monoclinic HfO$_2$, tin incorporated on the hafnium sublattice (Sn$_{\mathrm{Hf}}$), charge -1, spin 1/2, about C1 symmetry, nucleus: Sn with 6 O at 2.06 to 2.37 Å, part of the defect and with the most spin; PBEsol on HSE06 geometries (remark: this charge is never the stable one); local spin population from Voronoi analysis 0.356 electrons
near-interfacial V_O in an amorphous Al$_2$O$_3$/InGa$_3$Zn$_2$O$_8$ bilayer, both layers amorphous, 3.2 Å into the amorphous Al2O3 from interface 1, at a site bonded to 4 Al; HSE06 hybrid DFT (remark: one site in one model; a lower structure may be missing; this method missed its lab check); U_eff (q = +1) -0.37 eV
reaction BCl$_2$(NCO)(g) + e⁻ → BCl(NCO)(g) + Cl⁻(g); ωB97M-V//ωB97X-D3(BJ) (remark: not checked against measurements); 0 K thermochemical limit for the reaction 1.58 eV
a-InGaZnO (In:Ga:Zn = 1:2:1) with one O atom replaced by N, at an O site originally bonded to Ga at 1.84 Å, Ga at 1.87 Å, Zn at 2.33 Å; HSE06 hybrid DFT (remark: a learned potential made the glass; not checked against measurements, and a related check on crystals missed; a single hole may be bound too weakly; one site in one model); (+/0) thermodynamic transition level below the conduction band edge 1.14 eV; (0/-) thermodynamic transition level below the conduction band edge 0.66 eV; (+/0) thermodynamic transition level above the valence band edge 1.63 eV; (0/-) thermodynamic transition level above the valence band edge 2.11 eV
two H at a single O vacancy site in amorphous In Ga Zn oxide with In, Ga and Zn in the atomic ratio 5:1:3; HSE06 (relaxed in HSE06) (remark: a learned potential made the glass; not checked against measurements; a larger cell would probably lower r2SCAN's barrier at most sites); s.d. among sites of the barrier for the easiest single hop taking two metal-bound hydrogen atoms to one metal-bound hydrogen atom and an OH group (defect charge 0) 0.41 eV; site-to-site standard deviation of the minimum single-hop activation energy for 2 M–H → H$_2$ (q = 0) 0.24 eV
amorphous SiO$_2$ with a methylated surface, used as a model of SiOCH, having 2.8 Si-CH$_3$ and 1.4 OH per square nanometer, reaction Ru(tmm)(CO)3 → Ru(tmm)(CO)2* + CO (Ru(tmm)(CO)3 = tricarbonyl(trimethylenemethane)ruthenium) at a full inhibitor layer of octylphosphonic acid (bound by OctPO3H2 + OH* → PC8H18O3* + H2O; 0.7 per nm²), 1.45 nm² cell; rev-vdW-DF2//r2SCAN+rVV10 (remark: not checked against measurements; one patch of a glass that a learned potential made; the slab may have a lower form); net reaction energy with reactants and products at infinite separation 1.42 eV
low-density amorphous InGaZnO$_4$ (4.75 g/cm³), Zn atom (bonded to 4 O; 3.37 Å from the defect) at interstitial H (charge -1; as H on metal; nearest metals Ga at 1.6 Å, Zn at 2.4 Å, Ga at 3.3 Å, Zn at 3.4 Å and Zn at 3.5 Å); r2SCAN meta-GGA (remark: such values missed their lab check; a learned potential made the glass; usually not the lowest form at this charge); ⁶⁷Zn quadrupolar coupling constant C_Q -24.5 MHz; EFG asymmetry parameter η 0.44
an O vacancy near the interface of GeO2 on Ge(001), 2.5 Å into the amorphous GeO2 from interface 2, at a site bonded to 2 Ge, Fermi level at the VBM of Ge, against O2 molecules; HISS (remark: one site in one model; not checked against measurements); formation energy of the defect with charge q = +2 5.24 eV; formation energy of the defect with charge q = 0 3.99 eV; formation energy of the defect with charge q = -1 5.43 eV